DFT results

Compound	System	Theory	Remark	Impurity segregation energy with respect to the substitutional position in bulk Mo (negative = attractive) [eV]
Nb segregated at the Σ9 (221)[1-10] symmetric tilt grain boundary in bcc Mo	substitutional at a Mo site 2.3 Å from the GB plane, one solute per 0.89 nm²	r2SCAN meta-GGA	this method missed its lab check	-0.01